First-principles data

At the r2SCAN0 level, Ir2P2TeS (P21) shows an energy of mixing ΔE_mix (reference states: IrPTe and IrPS, both in space group P213) of 97.87 meV atom⁻¹.